{"formula": "polar o-phase (Pca21) HfO2 (001) film with 6 layers of metal ions and vacuum on both sides", "case": "spontaneous polarization along c, positive termination takes up 1 OH⁻ and negative termination 1 H⁺, both per 26 Å²", "xc": "one-shot HSE06 on r²SCAN+rVV10 orbitals and geometries", "remark": "this method missed its lab check; sensitive to the arrangement of H; the k-mesh can miss a band edge", "ionisation energy (from the bulk band edge, polarization's positive face) [eV]": 7.69, "ionisation energy (from the bulk band edge, polarization's negative face) [eV]": 7.58}